First-principles data

Calculations on Cu3Au-type Ir₃Nb(311) (7.0 Å film) with DFT (PBEsol) yield a work function of 4.74 eV.
Calculations on a neutral Se-on-S antisite in FeSeS (P213) (24-atom cell, from the pure elements) with DFT (PBEsol) yield a defect formation energy of 0.55 eV.
With DFT (r2SCAN), we obtain for Ti substituting for Nb (3-fold site) in NbN (P-62m) (1 in 18) a lattice constant a of 5.212 Å, a lattice constant c of 2.910 Å, a mean distance from the doped site to its 3 nearest neighbours of 1.998 Å and a change in volume per atom of -0.439 %.
With PET-OMat-S (machine-learned potential), we obtain for Sn_Al (site 2 of 3) in Al₄AgAu₃La₂ (C222) (1 in 12) a substitution energy of 0.32 eV.
With DFT (PBEsol), we obtain for Al₂PtIrMg₄(112̄0) (P6̄m2) (10.8 Å film) a density of states within about 0.2 eV of the Fermi level of 0.550 states/eV per atom.
With PET-OMat-S (machine-learned potential), we obtain for Sn₇HfB₄N₄ (Cm) a volume of 17.2 Å³/atom.
With r²SCAN+SOC, we obtain for Hf_Ta (site 3 of 3) in Ru₃Ta₅ (P4/mmm) (1 in 20) (remark: doubtful: it includes the strain energy of another functional's geometry) a substitution energy of -0.56 eV.
Calculations on ZnAuLa₂Si₂(112̄0) (P6̄m2) (10.6 Å film) with HSEsol (remark: doubtful: it includes the strain energy of another functional's geometry) yield a surface energy of 1.40 J/m2.
With PET-OMAD-S (machine-learned potential), we obtain for Mg₂Sr₃ (P4/mmm) a bulk modulus of 17 GPa.
Calculations on Mn_Zr in AlZr₂Sc (P4/mmm) (1 in 16) with HISS yield a density of states within about 0.4 eV of the Fermi level of 0.533 states/eV per atom, a spin polarisation near the Fermi level of 1.24 % and a largest spin moment on one atom of 4.475 μB.
With DFT (r2SCAN), we obtain for Pt₃Ni₃Pd₂Fe₂ (P1) an energy of formation of -0.17 eV/atom.
Calculations on ordered K₀.₅Na₀.₅HgBr₃ (R3̄) with r²SCAN+SOC (remark: doubtful) yield a hole mass (harmonic mean over directions) of 1.435 m_e.
With HISS, we obtain for HfCoFeSi₂(100) (I4̄m2) (5.6 Å film) a computed band gap of 0.00 eV.
Calculations on Ti₆C₂N(101) (P4₂/mnm) (8.7 Å film) with DFT (LDA) yield a work function of 3.59 eV.
With DFT (r2SCAN), we obtain for GaCo₃Ti₂(101̄0) (P3̄m1) (7.1 Å film) (remark: doubtful) a surface energy of 2.64 J/m2.
Calculations on a film with its surfaces parallel to the (0001) planes of Mo₂VTi₂ (about 14 Å thick (on the ordered crystal's own axes), with Hf for the outermost Ti) with DFT (r2SCAN) yield a work function of 3.07 eV.
With HISS, we obtain for the (11-20) surface of Ba2NiCu (R3m) (4.3 Å film) a computed band gap of 0.00 eV.
Calculations on RhPdSe₃(101̄0) (R3̄) (7.3 Å film) with DFT (PBEsol) yield a surface energy of 0.74 J/m2.
Calculations on Ni₂Pd(0001) (P3̄m1) (12.4 Å film) with r²SCAN+rVV10 yield a work function of 4.90 eV.
With hybrid DFT (HSE06), we obtain for ZnRhTi(112̄0) (P3̄m1) (6.5 Å film) a computed band gap of 0.00 eV.
Calculations on Zn_Cu in CuRh₂Zr (P4/mmm) (1 in 8) with r²SCAN+D3(BJ) (remark: doubtful) yield a density of states within about 0.4 eV of the Fermi level of 0.703 states/eV per atom.
With hybrid DFT (HSE06), we obtain for GaAl2N3 (I-4m2) a lattice constant a of 3.121 Å, a lattice constant c of 13.20 Å, a density of 4.280 g/cm³, a mean distance to the nearest neighbour of 1.900 Å and a shortest distance between two atoms of 1.890 Å.
Calculations on Al_Cd in CdCN₂ (R3̄m) (1 in 8) with DFT (r2SCAN) yield a lattice constant a of 3.515 Å, a lattice constant c of 14.38 Å, a mean distance from the doped site to its 6 nearest neighbours of 2.043 Å and a change in volume per atom of -2.936 %.
Calculations on S_O in Pb₂OClI (C2/m) (1 in 6) with HISS yield a computed widest gap near the Fermi level of 2.833 eV and a computed gap between filled and empty levels of 2.833 eV.